First-principles data

crystal, space group, case, theory, remark, result
Ta3FeCo8, C2/m, H interstitial (H_i), r2SCAN, -, binding energy of a single interstitial H atom 0.28 eV; volume change on inserting one H atom 0.8 Å³; ΔM_tot of the cell on adding one H atom -0.99 Bohr magnetons; net moment loss −ΔM on addition of one H atom 0.99 Bohr magnetons
PtCu2Be8Zn, P-4m2, interstitial H, r2SCAN, -, binding energy of a single interstitial H atom -1.23 eV; volume change on inserting one H atom 4.4 Å³; ΔM_tot of the cell on adding one H atom 0.00 Bohr magnetons
Li2MgAl20, I4/mmm, H interstitial (H_i), r2SCAN, -, binding energy of a single interstitial H atom 0.15 eV; volume change on inserting one H atom 1.1 Å³; ΔM_tot of the cell on adding one H atom 0.00 Bohr magnetons
ordered IrGa0.75Al0.25, Im-3m, H interstitial (H_i), r2SCAN, -, binding energy of a single interstitial H atom -1.02 eV; volume change on inserting one H atom 4.7 Å³; ΔM_tot of the cell on adding one H atom 0.00 Bohr magnetons
Lu4ZrN4, C2/m, H interstitial (H_i), r2SCAN, -, binding energy of a single interstitial H atom 0.72 eV; volume change on inserting one H atom -1.0 Å³; ΔM_tot of the cell on adding one H atom 0.00 Bohr magnetons
Sr6La6RhPd24Zn8, Pm-3m, H interstitial (H_i), r2SCAN, -, binding energy of a single interstitial H atom 0.70 eV; volume change on inserting one H atom -5.0 Å³; ΔM_tot of the cell on adding one H atom 0.00 Bohr magnetons
HfTi2N3, C2/m, interstitial H, r2SCAN, -, binding energy of a single interstitial H atom -1.90 eV; volume change on inserting one H atom 3.0 Å³
Co6B2As, Immm, interstitial H, r2SCAN, -, binding energy of a single interstitial H atom -0.15 eV; volume change on inserting one H atom 1.9 Å³; ΔM_tot of the cell on adding one H atom -0.15 Bohr magnetons; net moment loss −ΔM on addition of one H atom 0.15 Bohr magnetons
AlZr2Ti2TaN6, C2/m, H interstitial (H_i), r2SCAN, -, binding energy of a single interstitial H atom -1.52 eV; volume change on inserting one H atom 3.9 Å³; ΔM_tot of the cell on adding one H atom 0.00 Bohr magnetons
Co3Rh12Ga, Im-3m, H interstitial (H_i), r2SCAN, -, binding energy of a single interstitial H atom -0.09 eV; volume change on inserting one H atom 2.7 Å³; ΔM_tot of the cell on adding one H atom -0.59 Bohr magnetons; net moment loss −ΔM on addition of one H atom 0.59 Bohr magnetons
Sc2Zr2C3, C2/m, H interstitial (H_i), r2SCAN, -, binding energy of a single interstitial H atom 1.33 eV; volume change on inserting one H atom -1.5 Å³; ΔM_tot of the cell on adding one H atom -0.81 Bohr magnetons
ZrVCu4, F-43m, H interstitial (H_i), r2SCAN, -, binding energy of a single interstitial H atom 0.08 eV; volume change on inserting one H atom 2.7 Å³; ΔM_tot of the cell on adding one H atom -0.57 Bohr magnetons; net moment loss −ΔM on addition of one H atom 0.57 Bohr magnetons
GdLuAl2O6, Pmn2_1, H interstitial (H_i), r2SCAN, -, binding energy of a single interstitial H atom -3.37 eV; volume change on inserting one H atom 3.0 Å³; ΔM_tot of the cell on adding one H atom -1 Bohr magnetons
Zr32N43, P-1, interstitial H, r2SCAN, -, binding energy of a single interstitial H atom 1.97 eV; volume change on inserting one H atom 2.3 Å³; ΔM_tot of the cell on adding one H atom -1 Bohr magnetons
Be2SiC2, P-4m2, H interstitial (H_i), r2SCAN, -, binding energy of a single interstitial H atom -1.86 eV; volume change on inserting one H atom 2.5 Å³; ΔM_tot of the cell on adding one H atom 0.00 Bohr magnetons
Pb3Bi4Te6, R-3m, H interstitial (H_i), r2SCAN+rVV10, -, binding energy of a single interstitial H atom -1.05 eV; volume change on inserting one H atom 16.0 Å³; ΔM_tot of the cell on adding one H atom 0.00 Bohr magnetons
FeNiBeSi, F-43m, H interstitial (H_i), r2SCAN, -, binding energy of a single interstitial H atom -1.26 eV; volume change on inserting one H atom 4.7 Å³; ΔM_tot of the cell on adding one H atom 0.18 Bohr magnetons
Dy6Ni16Ge7, Fm-3m, H interstitial (H_i), r2SCAN, 4f moments left out, binding energy of a single interstitial H atom 1.26 eV; volume change on inserting one H atom -1.3 Å³; ΔM_tot of the cell on adding one H atom 0.00 Bohr magnetons
norbergite-type Al3BO6, -, H interstitial (H_i), r2SCAN, -, binding energy of a single interstitial H atom -3.83 eV; volume change on inserting one H atom 3.1 Å³; ΔM_tot of the cell on adding one H atom 1 Bohr magnetons
BeWN2, R3m, H interstitial (H_i), r2SCAN, may include the filling of a band, binding energy of a single interstitial H atom -2.78 eV
titanium diarsenide, Pnma, H interstitial (H_i), r2SCAN, in a cell of 24 atoms, binding energy of a single interstitial H atom -1.02 eV; volume change on inserting one H atom 5.9 Å³
AlSb, F-43m, interstitial H, r2SCAN+rVV10, -, binding energy of a single interstitial H atom -1.52 eV; volume change on inserting one H atom -2.7 Å³; ΔM_tot of the cell on adding one H atom 0.00 Bohr magnetons
Ni6IrCu, Cmmm, interstitial H, r2SCAN, -, binding energy of a single interstitial H atom -0.09 eV; volume change on inserting one H atom 1.8 Å³; ΔM_tot of the cell on adding one H atom -1.01 Bohr magnetons; net moment loss −ΔM on addition of one H atom 1.01 Bohr magnetons
MgSc6In7Te14, R-3, H interstitial (H_i), r2SCAN+rVV10, -, binding energy of a single interstitial H atom -1.09 eV; volume change on inserting one H atom 17.4 Å³; ΔM_tot of the cell on adding one H atom 0.00 Bohr magnetons